DFT results

crystal & system & theory & remark & result \\
\hline
vacuum-separated HfO$_2$ (001) slab containing 6 cation planes and constructed from the tetragonal structure (space group P42/nmc) & indexed with a = 3.6 Å, b = 3.6 Å, c = 5.2 Å, coverage of 4 H$_2$O per 25 Å² on each surface & r²SCAN+rVV10 & not checked against measurements; the film left that phase as it relaxed, and what it became depends on the search; some molecules are loosely bound and turn easily; sensitive to the arrangement of H & mean bond distance from O to its 3 nearest-neighbor cations at the surface where the vacuum level is lower 2.12 Å; Bader charge averaged over O sites bound to 3 cations on the face of lower vacuum level -1.33 e; avg. bond length of OH bound to 1 cation (lower-E$_{vac}$ face) 2.14 Å; mean Bader charge on OH coordinated to 1 cation on the lower-vacuum-level side -0.70 e; average bond length of OH bonded to 2 cations on the surface with the lower vacuum level 2.13 Å; average net Bader charge of OH with 2 cation neighbors at the lower-vacuum-level surface -0.67 e \\
vacuum-separated Hf$_{0.5}$Zr$_{0.5}$O$_2$ (112) slab containing 8 cation planes and constructed from the tetragonal structure (space group P42/nmc) & indexing cell 3.6 × 3.6 × 5.2 Å, alternate-plane Hf/Zr order, adsorbate per face: 3 O as peroxide per 37 Å² & r²SCAN+rVV10 & not checked against measurements; it may have no barrier to the lower form; only metastable & mean bond distance from O to its 3 nearest-neighbor cations at the surface where the vacuum level is lower 2.07 Å; Bader charge averaged over O sites bound to 3 cations on the face of lower vacuum level -1.29 e; mean bond length of peroxide O bound to 1 cation (at the face with the lower vacuum level) 2.01 Å; mean Bader charge of peroxide O bound to 1 cation (at the face with the lower vacuum level) -0.55 e; mean bond length of peroxide O bound to 2 cations (at the face with the lower vacuum level) 2.20 Å; mean Bader charge of peroxide O bound to 2 cations (at the face with the lower vacuum level) -0.66 e \\
a free-standing (111) film of 5 cation layers cut from cubic P-43m ZrO2 & in-plane lattice relaxed, with areas as cut, bare, held to its symmetry & r²SCAN+rVV10 & not checked against measurements; keeps its phase only while its symmetry is held & mean bond length of oxygen with 3 cation neighbours on the face of higher vacuum level E$_{vac}$ 2.19 Å; mean Bader charge on O atoms coordinated to 3 cations on the higher-vacuum-level face -1.34 e; mean bond length of oxygen with 4 cation neighbours on the face of higher vacuum level E$_{vac}$ 2.19 Å; mean Bader charge on O atoms coordinated to 4 cations on the higher-vacuum-level face -1.35 e \\